We ran Stillinger-Weber (force field) on ordered ZnSe0.125Te0.875 (P-42m, tetragonal) and found that its atomic volume is 27.6 Å^3/atom.

We ran revTPSS on B2Al4N5P (P3m1, trigonal) and found that its atomic volume is 10.3 Å^3/atom.

When CoPd7 (I4/mmm) is calculated with DFT-r2SCAN, the atomic volume is 14.6 Å^3/atom.

When Ba3Sr4O7 (Immm, orthorhombic) (-1.2% uniaxial strain along [001]) is calculated with rigid-ion Morse (force field), the atomic volume is 18.6 Å^3/atom.

When TiZrSn2P2 (P4mm, tetragonal) is calculated with DFT-r2SCAN, the atomic volume is 20.0 Å^3/atom.

We ran SCAN+rVV10 on Hg5SSeTe3 (R3m, rhombohedral) and found that its atomic volume is 31.1 Å^3/atom.

When RbZnAuS2 (Cmme) is calculated with r²SCAN+SOC, the atomic volume is 25.2 Å^3/atom.

When TaPtSi (P63mc) is calculated with HSE12, the atomic volume is 15.3 Å^3/atom.